Simulation summary

HSE06 run on Al8 As1 N4 P2 Sb1 (Pm, monoclinic) (remark: doubtful: it includes the strain energy of another functional's geometry) finished: formation energy from the elements = -0.6 eV atom⁻¹
PBEsol+DMFT run on (100) Mn1 O6 Sr2 Te1 surface (I4/m, tetragonal), 5.6 Å thin film (remark: not the ground state) finished: maximum dynamically screened moment of a d shell in the paramagnetic state = 2.959 μ_B, maximum equal-time d-shell moment = 3.172 μ_B
r2SCAN+rVV10 run on Al1 Ba3 Fe2 O9 (P-3m1, trigonal), Sr incorporated on the Ba sublattice (Sr_Ba) (site 2 of 2), 1 out of 9 (remark: doubtful: the cells may differ in a second way, such as a distortion that only some of them made, so their differences needn't come from the stated change) finished: substitution energy E_sub = -0.5 eV
HSE06 run on (001) α-cristobalite SiO2 surface, 8.8 Å thin film finished: valence band maximum below the vacuum level = 9.3 eV [experiment: SiO2 (amorphous): ionisation energy 9.4 eV]